Simulation summary

Compound, Symmetry, Case, Theory, ¹H Fermi contact coupling [MHz], ¹H anisotropic hyperfine constant b (A∥ = a + 2b) [MHz], Local spin population from Voronoi analysis [electrons]
wurtzite AlN, #186, "pair made of a Zr atom occupying an Al lattice site and the H interstitial, charge -1, spin 1/2, about Cs symmetry, nucleus: H with 2 Al at 1.77 to 1.78 Å and 1 Zr at 1.85 Å, part of the defect, 1.85 Å from the atom with the most spin", PBEsol on HSE06 geometries, -13.1, -4.82, 0.061